We ran r²SCAN on the 99Ru Mössbauer parameters of Ca$_{2}$Ni$_{3}$RuAs$_{4}$ (P$\bar{4}$m2) and found that its isomer shift against Ru metal (Ru) is -0.51 mm/s, its quadrupole coupling (Ru) is -0.30 mm/s, its field gradient Vzz (Ru) is -3.92 ×10²¹ V/m² and its field gradient's asymmetry (Ru) is 0.00.
When the 99Ru Mössbauer parameters of CaRu$_{2}$Ga$_{3}$ (Cmcm) is calculated with r²SCAN, the isomer shift against Ru metal (Ru) is -0.43 mm/s, the quadrupole coupling (Ru) is -0.79 mm/s, the field gradient Vzz (Ru) is -10.2 ×10²¹ V/m² and the field gradient's asymmetry (Ru) is 0.00.
We ran r²SCAN on the 99Ru Mössbauer parameters of Ca$_{2}$RuP$_{4}$ (P2$_{1}$/c) and found that its isomer shift against Ru metal (Ru) is -0.37 mm/s, its quadrupole coupling (Ru) is 0.94 mm/s, its field gradient Vzz (Ru) is 12.2 ×10²¹ V/m² and its field gradient's asymmetry (Ru) is 0.15.
We ran r²SCAN on Ru-99 Moessbauer spectrometry of Ru2DySiC (Cmcm) and found that its isomer shift against Ru metal (Ru) is -0.11 mm/s, its quadrupole coupling (Ru) is -0.65 mm/s, its field gradient Vzz (Ru) is -8.37 ×10²¹ V/m² and its field gradient's asymmetry (Ru) is 0.50.
When the 99Ru Mössbauer parameters of MgRuSn (I4mm) is calculated with r²SCAN, the isomer shift against Ru metal (Ru) is -0.66 mm/s, the quadrupole coupling (Ru) is -0.60 mm/s, the field gradient Vzz (Ru) is -7.78 ×10²¹ V/m² and the field gradient's asymmetry (Ru) is 0.00.
When the 99Ru Mössbauer parameters of Ti$_{2}$RuIr (P4/mmm) is calculated with r²SCAN, the isomer shift against Ru metal (Ru) is 0.00 mm/s, the quadrupole coupling (Ru) is 0.04 mm/s, the field gradient Vzz (Ru) is 0.56 ×10²¹ V/m² and the field gradient's asymmetry (Ru) is 0.00.
We ran r2SCAN+rVV10 on the 99Ru Mössbauer parameters of ZnRu(NH$_{3}$)$_{4}$(NO)(OH)Cl$_{4}$ (Cmc2$_{1}$) and found that its isomer shift against Ru metal (Ru) is -0.14 mm/s, its quadrupole coupling (Ru) is 0.52 mm/s, its field gradient Vzz (Ru) is 6.75 ×10²¹ V/m² and its field gradient's asymmetry (Ru) is 0.06.
When the 99Ru Mössbauer parameters of HfRuZn$_{11}$ (C2/m) is calculated with r²SCAN, the isomer shift against Ru metal (Ru) is -0.43 mm/s, the quadrupole coupling (Ru) is 0.23 mm/s, the field gradient Vzz (Ru) is 2.95 ×10²¹ V/m² and the field gradient's asymmetry (Ru) is 0.32.
We ran r²SCAN on the 99Ru Mössbauer parameters of CaY$_{3}$Ru$_{2}$ (P4/mmm) and found that its isomer shift against Ru metal (Ru) is -0.11 mm/s, its quadrupole coupling (Ru) is 0.21 mm/s, its field gradient Vzz (Ru) is 2.66 ×10²¹ V/m² and its field gradient's asymmetry (Ru) is 0.00.
When the 99Ru Mössbauer parameters of Sc$_{4}$RuPd (P4/mmm) is calculated with r²SCAN, the isomer shift against Ru metal (Ru) is -0.08 mm/s, the quadrupole coupling (Ru) is 0.31 mm/s, the field gradient Vzz (Ru) is 3.94 ×10²¹ V/m² and the field gradient's asymmetry (Ru) is 0.00.
When the 99Ru Mössbauer parameters of Sc$_{2}$RuGe (P4/mmm) is calculated with r²SCAN, the isomer shift against Ru metal (Ru) is -0.13 mm/s, the quadrupole coupling (Ru) is -0.10 mm/s, the field gradient Vzz (Ru) is -1.23 ×10²¹ V/m² and the field gradient's asymmetry (Ru) is 0.00.
We ran r²SCAN on the 99Ru Mössbauer parameters of La$_{5}$Ru$_{2}$Pt (I4/mcm) and found that its isomer shift against Ru metal (Ru) is 0.17 mm/s, its quadrupole coupling (Ru) is -0.42 mm/s, its field gradient Vzz (Ru) is -5.41 ×10²¹ V/m² and its field gradient's asymmetry (Ru) is 0.34.
When the 99Ru Mössbauer parameters of Li$_{4}$RuTcO$_{6}$ (C2) is calculated with r²SCAN, the isomer shift against Ru metal (Ru) is -0.33 mm/s, the quadrupole coupling (Ru) is 1.24 mm/s, the field gradient Vzz (Ru) is 16.0 ×10²¹ V/m² and the field gradient's asymmetry (Ru) is 0.11.
When the 99Ru Mössbauer spectrum of YRuRhB2 (I-4m2) is calculated with r²SCAN, the isomer shift against Ru metal (Ru) is -0.10 mm/s, the quadrupole coupling (Ru) is 0.90 mm/s, the field gradient Vzz (Ru) is 11.7 ×10²¹ V/m² and the field gradient's asymmetry (Ru) is 0.00.
We ran r²SCAN on the 99Ru Mössbauer parameters of Y$_{3}$RuZn$_{2}$ (Cmmm) and found that its isomer shift against Ru metal (Ru) is -0.02 mm/s, its quadrupole coupling (Ru) is -0.06 mm/s, its field gradient Vzz (Ru) is -0.76 ×10²¹ V/m² and its field gradient's asymmetry (Ru) is 0.03.
When the 99Ru Mössbauer parameters of C$_{27}$H$_{34}$N$_{6}$RuSi$_{3}$ (R3) is calculated with r2SCAN+rVV10, the isomer shift against Ru metal (Ru) is -0.26 mm/s, the quadrupole coupling (Ru) is 0.53 mm/s, the field gradient Vzz (Ru) is 6.81 ×10²¹ V/m² and the field gradient's asymmetry (Ru) is 0.00.